DFT results

DFT-r2SCAN run on triclinic Zn3Hg6TeS5Se3 (P1), closely spaced impurity pair (remark: doubtful: the reference from which the result counts may be unsound) finished: pair association energy (negative favors association) = -0.137 eV